Calculated properties

tritantalum pentanitride (Ta<sub>3</sub>N<sub>5</sub>) in Cmcm, no. 63, Ba substitutional on Ta (Ba<sub>Ta</sub>), 4c site, 6-fold coordinated by nitrogen, average site–N distance 2.08 Å by hybrid DFT (HSE06) → Ba–N nearest-neighbour bond length for charge +1 2.62 Å, off-center displacement of Ba (charge state +1) 0.80 Å, Ba–N nearest-neighbour bond length for charge -3 2.41 Å, off-center displacement of Ba (charge state -3) 2.03 Å
YAl<sub>3</sub>N<sub>4</sub> in Cm, no. 8, Ba substitutional on Al (Ba<sub>Al</sub>), alloy with ordered site occupancy, 2a crystallographic site with 4 adjacent nitrogen atoms, 1.96 Å away on average by DFT (r2SCAN) → Ba–N nearest-neighbour bond length for charge 0 2.48 Å, off-center displacement of Ba (charge state 0) 0.17 Å, Ba–N nearest-neighbour bond length for charge -1 2.50 Å, off-center displacement of Ba (charge state -1) 0.11 Å